First-principles data

chalcopyrite AgAlS2 (I-42d) (+1.2% biaxial strain in the (001) plane) was studied in r2SCAN (remark: without LO-TO splitting), where its maximum zone-center phonon frequency (no LO-TO splitting) equals 442 1/cm. Within PET-OMat-S (machine-learned potential), Sn₂Pt₃Ti₃Si (P3m1) (remark: without LO-TO splitting) is found to have a maximum zone-center phonon frequency (no LO-TO splitting) of 317 1/cm.